Calculated properties

Formula & Case & Functional & Remark & Result \\
\hline
interstitial C at the coincidence interface of Al3Sc(111) with Ru(0001) & most stable site, one solute atom per 0.87 nm², matched at 3:13 surface cells, rotated by 16.1°, Ru strained by 2.7% and 2.7% & r2SCAN & an idealized interface, with no sites tried inside the Ru & r_min(C–Al) measured from the solute 2.00 Å; r_min(C–Sc) measured from the solute 2.19 Å; net Bader charge of the C solute -3.22 e; Voronoi volume of the C solute 9.0 Å3 \\
interstitial C at the (211) twin boundary in θ-CuAl2 & most stable site, one solute atom per 0.74 nm² & r2SCAN & - & r_min(C–Al) measured from the solute 2.07 Å; net Bader charge of the C solute -3.32 e; Voronoi volume of the C solute 9.7 Å3 \\